Computed values

formula; symmetry; method; result
AuCu9Ga2; P3m1; DFT-PBE; "mean distance to the nearest neighbour 2.586 Å; lattice constant a 2.730 Å; lattice constant c 25.09 Å; mean distance from the Ga site to its 12 nearest neighbours 2.673 Å"
Si3C; R3m; GFN1-xTB (tight binding); volume 16.3 Å³/atom